CuCdGaS<sub>3</sub> (I-42d, tetragonal) by r2SCAN+rVV10 => density 4.63 g/cm^3, formation energy ΔE<sub>cp</sub> relative to the most competing phases 23 meV atom⁻¹, E<sub>coh</sub> 3.67 eV atom⁻¹
Ti<sub>10</sub>Sn<sub>3</sub>Sb<sub>3</sub> (P-62m, hexagonal) by DFT (PBEsol) => density 6.76 g/cm^3, formation energy ΔE<sub>cp</sub> relative to the most competing phases 16 meV atom⁻¹, DOS at the Fermi level 1.00 per eV per atom
BaNiSn3 (I4mm) by DFT (r2SCAN) => density 7.15 g/cm^3, formation energy ΔE<sub>cp</sub> relative to the most competing phases 10 meV atom⁻¹, E<sub>coh</sub> 3.79 eV atom⁻¹, DOS at the Fermi level 0.38 per eV per atom
CaSiO3 (P21/c) by DFT (r2SCAN) => density 3.15 g/cm^3, formation energy ΔE<sub>cp</sub> relative to the most competing phases 30 meV atom⁻¹, E<sub>coh</sub> 6.30 eV atom⁻¹ [measured: CaSiO3 (phase not stated): density = 2.915 g/cm³ (293 K)]
Zr4CuGe (P4/mcc) by DFT (r2SCAN) => density 7.05 g/cm^3, formation energy ΔE<sub>cp</sub> relative to the most competing phases 42 meV atom⁻¹, E<sub>coh</sub> 5.51 eV atom⁻¹, DOS at the Fermi level 1.09 per eV per atom
GaAl(PO<sub>4</sub>)<sub>2</sub> (C2, monoclinic) by DFT (r2SCAN) => density 2.78 g/cm^3, formation energy ΔE<sub>cp</sub> relative to the most competing phases 8 meV atom⁻¹, E<sub>coh</sub> 5.57 eV atom⁻¹
Pd<sub>2</sub>Se<sub>3</sub> (Pmmn, orthorhombic) by DFT (r2SCAN) => density 6.00 g/cm^3, formation energy ΔE<sub>cp</sub> relative to the most competing phases 10 meV atom⁻¹, E<sub>coh</sub> 3.50 eV atom⁻¹
LiYRuH6 (F-43m) by DFT (r2SCAN) => density 4.21 g/cm^3, formation energy ΔE<sub>cp</sub> relative to the most competing phases -116 meV atom⁻¹, E<sub>coh</sub> 3.51 eV atom⁻¹
Li<sub>2</sub>SrSnSe<sub>4</sub> (I-42m, tetragonal) by DFT (r2SCAN) => density 4.33 g/cm^3, formation energy ΔE<sub>cp</sub> relative to the most competing phases -9 meV atom⁻¹, E<sub>coh</sub> 3.61 eV atom⁻¹
Sc4IrAl3 (Pmmm) by DFT (r2SCAN) => density 5.10 g/cm^3, formation energy ΔE<sub>cp</sub> relative to the most competing phases 41 meV atom⁻¹, E<sub>coh</sub> 4.90 eV atom⁻¹, DOS at the Fermi level 0.28 per eV per atom
In<sub>2</sub>TeS<sub>4</sub> (I4/m, tetragonal) by DFT (r2SCAN) => density 4.31 g/cm^3, formation energy ΔE<sub>cp</sub> relative to the most competing phases 47 meV atom⁻¹, E<sub>coh</sub> 3.20 eV atom⁻¹
GeSiO<sub>4</sub> (P3<sub>1</sub>21, trigonal) by DFT (r2SCAN) => density 3.49 g/cm^3, formation energy ΔE<sub>cp</sub> relative to the most competing phases 42 meV atom⁻¹
CsCl-type DyZn by DFT (r2SCAN) => density 8.48 g/cm^3, formation energy ΔE<sub>cp</sub> relative to the most competing phases -24 meV atom⁻¹, DOS at the Fermi level 1.11 per eV per atom
BaAg<sub>3</sub>Al<sub>2</sub> (Cmcm, orthorhombic) by DFT (r2SCAN) => density 6.36 g/cm^3, formation energy ΔE<sub>cp</sub> relative to the most competing phases -15 meV atom⁻¹, E<sub>coh</sub> 3.26 eV atom⁻¹, DOS at the Fermi level 0.45 per eV per atom
HfVSi (I4/mmm), no spin by DFT (r2SCAN) => density 8.99 g/cm^3, E<sub>coh</sub> 6.00 eV atom⁻¹, DOS at the Fermi level 0.458 per eV per atom
Ni<sub>2</sub>V<sub>4</sub>O<sub>9</sub> (Cc, monoclinic) by r2SCAN+U+rVV10 => density 5.24 g/cm^3, formation energy ΔE<sub>cp</sub> relative to the most competing phases 19 meV atom⁻¹
O3-KCrS<sub>2</sub> by r2SCAN+rVV10 => density 3.20 g/cm^3, formation energy ΔE<sub>cp</sub> relative to the most competing phases -67 meV atom⁻¹, E<sub>coh</sub> 3.99 eV atom⁻¹
BaIBr (Pnma) by r2SCAN+rVV10 => density 5.16 g/cm^3, formation energy ΔE<sub>cp</sub> relative to the most competing phases -46 meV atom⁻¹, E<sub>coh</sub> 4.09 eV atom⁻¹ [measured: BaIBr (Pnma): density = 5.2 g/cm³ (single crystal, Eu-doped)]
Rb6O2Te (P4/mmm) by DFT (r2SCAN) => density 3.15 g/cm^3, formation energy ΔE<sub>cp</sub> relative to the most competing phases 56 meV atom⁻¹, E<sub>coh</sub> 2.45 eV atom⁻¹
Ba<sub>2</sub>Sc<sub>2</sub>O<sub>5</sub> (Ima2, orthorhombic) by r2SCAN+rVV10 => density 5.08 g/cm^3, formation energy ΔE<sub>cp</sub> relative to the most competing phases 41 meV atom⁻¹, E<sub>coh</sub> 6.48 eV atom⁻¹
KGe3As3 (Pnma) by r2SCAN+rVV10 => density 4.51 g/cm^3, formation energy ΔE<sub>cp</sub> relative to the most competing phases 13 meV atom⁻¹, E<sub>coh</sub> 3.43 eV atom⁻¹
CaPd<sub>5</sub>As<sub>2</sub> (Immm, orthorhombic) by DFT (r2SCAN) => density 8.51 g/cm^3, formation energy ΔE<sub>cp</sub> relative to the most competing phases 34 meV atom⁻¹, DOS at the Fermi level 0.65 per eV per atom
ZrS3 (P21/m) by r2SCAN+rVV10 => density 3.72 g/cm^3, formation energy ΔE<sub>cp</sub> relative to the most competing phases -93 meV atom⁻¹, E<sub>coh</sub> 5.22 eV atom⁻¹ [measured: density = 3.66 g/cm³ (monoclinic, 298 K)]
Bi<sub>14</sub>CrO<sub>24</sub> (P1, triclinic) by DFT (r2SCAN) => density 8.53 g/cm^3, formation energy ΔE<sub>cp</sub> relative to the most competing phases -2 meV atom⁻¹, E<sub>coh</sub> 4.03 eV atom⁻¹
ZnSnSbP (Cc, monoclinic) by r2SCAN+rVV10 => density 5.31 g/cm^3, formation energy ΔE<sub>cp</sub> relative to the most competing phases 24 meV atom⁻¹, E<sub>coh</sub> 3.02 eV atom⁻¹
Cs2O (Fm-3m) by DFT (r2SCAN) => density 5.04 g/cm^3, formation energy ΔE<sub>cp</sub> relative to the most competing phases 76 meV atom⁻¹, E<sub>coh</sub> 2.44 eV atom⁻¹ [measured: Cs2O (R-3m): cohesive energy = 179 kcal/mol (298 K); Cs2O (hexagonal, R-3m): density = 4.65 g/cm³ (298 K)]
MnRh2O4 (Fd-3m) by r2SCAN+U => density 6.70 g/cm^3, formation energy ΔE<sub>cp</sub> relative to the most competing phases -15 meV atom⁻¹
Zn<sub>2</sub>BiN (Pnma, orthorhombic), no spin by r2SCAN+rVV10 => density 7.88 g/cm^3, E<sub>coh</sub> 2.59 eV atom⁻¹, DOS at the Fermi level 0.284 per eV per atom
KSnS3 (P-1) by r2SCAN+rVV10 => density 3.22 g/cm^3, formation energy ΔE<sub>cp</sub> relative to the most competing phases 22 meV atom⁻¹, E<sub>coh</sub> 3.52 eV atom⁻¹
Rb<sub>2</sub>S<sub>2</sub> (P-62m, hexagonal) by DFT (r2SCAN) => density 2.80 g/cm^3, formation energy ΔE<sub>cp</sub> relative to the most competing phases -41 meV atom⁻¹, E<sub>coh</sub> 2.94 eV atom⁻¹ [measured: Rb2S2 (phase not stated): density = 2.79 g/cm³]
ScAgGe (P-62m, hexagonal) by DFT (r2SCAN) => density 6.79 g/cm^3, formation energy ΔE<sub>cp</sub> relative to the most competing phases -7 meV atom⁻¹, E<sub>coh</sub> 4.19 eV atom⁻¹, DOS at the Fermi level 0.15 per eV per atom
BaBe<sub>2</sub>N<sub>2</sub> (I4/mcm, tetragonal) by r2SCAN+rVV10 => density 4.57 g/cm^3, formation energy ΔE<sub>cp</sub> relative to the most competing phases -108 meV atom⁻¹, E<sub>coh</sub> 5.11 eV atom⁻¹